The neutral V_Sc defect (13-fold site) in Ga2AgSc8 (C2/m) (33 atoms per supercell) was studied in DFT (PBEsol), where its maximum host-atom displacement equals 2.804 angstrom. Within EAM (force field), Mo3Ta2 (R-3m) is found to have a lowest optical phonon frequency at Γ (imaginary shown as negative) of 128.7 cm^-1.